{"formula": "Mg-In-Bi compound Mg4In5Bi2", "sg": "P-1, #2", "xc": "r2SCAN", "field gradient Vzz (Bi) [×10²¹ V/m²]": 40.0, "field gradient's asymmetry (Bi)": 0.78, "quadrupole coupling size (Bi) [MHz]": 408, "highest NQR line (Bi) [MHz]": 64.5}
{"formula": "GaSnBr3", "sg": "R3c", "xc": "r2SCAN+rVV10", "theoretical least direct gap [eV]": 3.15, "theoretical band gap with spin-orbit coupling [eV]": 2.87}
{"formula": "Hf-Rh-Al compound Hf2Rh2Al", "sg": "Immm, #71", "xc": "r2SCAN", "resistivity times mean free path along worst axis [×10⁻¹⁶ Ω m²]": 25.0}
{"formula": "1T-ZrS2", "xc": "r2SCAN+rVV10", "field gradient Vzz (Zr) [×10²¹ V/m²]": -0.56, "field gradient's asymmetry (Zr)": 0.00, "quadrupole coupling size (Zr) [MHz]": 2.38, "highest NQR line (Zr) [MHz]": 0.715, "field gradient Vzz (S) [×10²¹ V/m²]": -0.089, "field gradient's asymmetry (S)": 0.00}
{"formula": "potassium vanadium nickel arsenide (KVNiAs2)", "sg": "I-4m2, #119", "xc": "r2SCAN", "electrons per atom (filled shells, As 4s)": 1.7, "band centre from the valence band top (filled shells, As 4s) [eV]": -11.06, "electrons per atom (filled shells, As 4p)": 4.0, "band centre from the valence band top (filled shells, As 4p) [eV]": -3.07}
{"formula": "SnP4O11", "sg": "P-1, #2", "xc": "r2SCAN", "volume [Å³ per atom]": 14}
{"formula": "Y2ScAg2", "sg": "P4/mbm", "xc": "r2SCAN", "net magnetic moment [μB per atom]": 0.4}
{"formula": "potassium calcium zinc arsenide (K2CaZnAs2)", "sg": "Ibam, #72", "xc": "HSE06", "theoretical least direct gap [eV]": 1.88, "theoretical band gap with spin-orbit coupling [eV]": 1.57}
{"formula": "Na6GaP3", "sg": "P-1", "xc": "r2SCAN", "elastic constant (C44) [GPa]": 18.4, "elastic constant (C55) [GPa]": 16.2, "elastic constant (C66) [GPa]": 22.6, "elastic constant (C14) [GPa]": -0.5, "elastic constant (C15) [GPa]": 4.7, "elastic constant (C16) [GPa]": 0.2}
{"formula": "CrNbO4", "sg": "Pbcn", "xc": "r2SCAN+U", "field gradient Vzz (Cr) [×10²¹ V/m²]": -0.86, "field gradient's asymmetry (Cr)": 0.62, "quadrupole coupling size (Cr) [MHz]": 3.11, "highest NQR line (Cr) [MHz]": 1.65, "field gradient Vzz (Nb) [×10²¹ V/m²]": -3.83, "field gradient's asymmetry (Nb)": 0.99}
{"formula": "zinc aluminum boride (ZnAlB)", "sg": "P-3m1, #164", "xc": "r2SCAN", "width of hyperbolic range [eV]": 0.00, "mean interband ε2 from 800 to 2500 nm": 54}
{"formula": "C20H18Fe3N4O18", "sg": "P-1, #2", "xc": "r2SCAN+rVV10", "mean electron effective mass [electron masses]": 7.40}